At the r2SCAN+rVV10 level, C6H8IN3O2 [P-1] shows an energy above the convex hull of 404 meV atom⁻¹, a cohesive energy per atom of 4.41 eV/atom, a crystallographic density Dx of 2.22 g/cm^3 and an energy of formation including the spin-orbit interaction of -0.089 eV/atom. At the DFT-r2SCAN level, NbWFe4 [F-43m] shows a 11 component of the elastic stiffness tensor in Voigt notation of 342 GPa, a 12 component of the elastic stiffness tensor in Voigt notation of 134 GPa and a 44 component of the elastic stiffness tensor in Voigt notation of 120 GPa. According to DFT-r2SCAN, Y2ZnS4 [Pnma] has a bulk modulus K of 70 GPa. At the DFT-r2SCAN level, Mg5ZnIn2 [P6_3/mmc] shows a DOS at the Fermi level of 0.28 per eV per atom. According to r2SCAN+rVV10 shifted to the HSE06 gap, Ag(NH3)I [P21/m] has a photon energy hν at the 1 per micron onset of direct absorption of 3.59 eV, a calculated absorption onset relative to the band gap of 0.42 eV, a photon energy hν at the 10 per micron onset of direct absorption of 4.44 eV, a direct absorption coefficient at 589 nm of 0.00 per μm and a photovoltaic efficiency limit of a 0.5 μm film from direct optical transitions of 1.1 %. According to DFT-r2SCAN, BaBi(SeO3)2Cl [Cmc21] has a calculated lowest direct bandgap including spin-orbit interaction of 3.47 eV. At the DFT-r2SCAN level, PtInBi [F-43m] shows a rigidity modulus of 22.0 GPa, a modulus of elasticity in tension of 61.4 GPa, a Poisson's ratio ν of 0.39, a crystallographic density Dx of 11.9 g/cm^3, a K of 95.6 GPa and a universal anisotropy index A^U of 0.25. At the r2SCAN + SOC level, C13H14AgClN2O4S2 [P-1] shows a spin splitting of the valence band of 0.00 meV, a coefficient α of the SOC-induced valence-band spin splitting of 0.00 eV Å, a conduction band spin-splitting energy of 0.00 meV and a conduction-band spin-splitting constant α of 0.00 eV Å. According to DFT-r2SCAN, the 151Eu Mössbauer spectrum of EuBe2P2 [P-3m1] has a chemical isomer shift of europium with respect to EuF3 of -8.3 mm/s, an eQV_zz(Eu) of -7.22 mm/s, an EFG Vzz (Eu) of -5.74 ×10²¹ V/m² and a (Vxx − Vyy)/Vzz at the Eu site of 0.00. According to DFT-r2SCAN, Ca3YAl8 [R3m] has an average volume per atom of 20.9 Å^3/atom. According to DFT-HSE06, NaTlGeF6 [P312] has a calculated min. direct gap of 6.42 eV, a calculated band gap including spin-orbit coupling of 6.10 eV and a calculated lowest direct bandgap including spin-orbit interaction of 6.22 eV. According to DFT-r2SCAN, Ca2Au2In3 [C2/m] has a n(Au 5d) per atom summed over filled states of 9.7, a band center ε_5d − EF of occupied Au states of -4.99 eV, a n(In 5s) per atom summed over filled states of 1.3, a band center ε_5s − EF of occupied In states of -5.63 eV, a n(In 5p) per atom summed over filled states of 2.5 and a band center ε_5p − EF of occupied In states of -2.86 eV.